Computed values

According to DFT-PBEsol, the (1 0 0) surface of orthorhombic Ca2 Mg1 Pd1 Zn1 in Imm2 (4.4 Å thick film) has a surface energy σ of 0.79 J m-2.

At the RPBE level, the (10-10) surface of Ca2PbF6 in P-3m1 (13.9 Å film) (remark: doubtful: it includes the strain energy of another functional's geometry) shows a surface energy σ of 0.58 J m-2.